DFT results

SnIn₂Fe₆Sb in P6̄m2 (no spin) was studied in r²SCAN, where its electronic DOS in a window of about ±0.4 eV centered on the Fermi energy equals 1.892 states/eV per atom and its energy relative to the ferromagnetically initialized state equals 959.6 meV per Fe atom.